Computed values

(0001) slab in vacuum with 7 cation layers cleaved from bulk wurtzite GaN (space group P6_3mc), 2×2 lateral cell, 3 adsorbed OH⁻ on the positive polar face and 3 H⁺ on the negative one, 1 Al on Ga sites per 35 Å² in the central layers of the film by r2SCAN+rVV10 (remark: not checked against measurements) → solution energy (taking up wurtzite AlN and giving off wurtzite GaN) 0.039 eV per Al
Sb_Si substituent at a Si dangling-bond site with three N back-bonds near the Si3N4/polar-GaN interfaces, 1.0 Å into amorphous Si3N4 from interface 2 (N face, (000-1), of GaN) by HSE06 hybrid DFT (remark: one site in one model; not checked against measurements) → passivation reaction energy (negative if exothermic) exchanging atoms with rhombohedral Sb and Si (Fermi level at mid-gap of GaN) 2.41 eV
3C-SiC (F-43m), Cu(Si) defect, 3C host, spin-1 defect in charge state +1, symmetry close to C_3v by DD-PBE0 on HSE06 geometries → net spin on all the C atoms 1.48 electrons, net spin on all the Cu atoms 0.41 electrons, net spin on all the Si atoms 0.11 electrons
bare AlN (10-10) substrate, Cl atom (in Cl4Ta; bonded to Ta, and to Al of the surface; one of 3 alike) of reacted TaCl5 (split into Cl4Ta (on Al and N) and Cl (on Al)), at a coverage of 1.08/nm² by HSE06 ΔSCF on r2SCAN+rVV10 geometries (remark: not checked against measurements; other products may be lower) → core-level Cl 2p3/2 binding-energy shift (relative to Cl bonded to Ta in gaseous TaCl5, a mean over 5 such atoms) -1.44 eV